DFT results

| Crystal | System | Method | Remark | Shortest bond length Hf-O [Å] | Longest bond length Hf-O [Å] | Bond length Hf-S (to the adsorbate) [Å] |
|---|---|---|---|---|---|---|
| clean (-111)-oriented monoclinic HfO2 surface | surface Hf atom (bonded to 6 O, and to S of the adsorbate; 1.1 Å below the adsorbate-free surface's top heavy atom) beside intact adsorbed EtSH, coverage 0.76 × 10¹⁴ cm⁻² | r2SCAN+rVV10 | at best metastable, as a reacted form is lower | 2.08 | 2.28 | 2.78 |